DFT results

Crystal & Symmetry & Method & Bulk modulus B [GPa] \\
\hline
TiAl2Si & I4/mmm & DFT-r2SCAN & 125 \\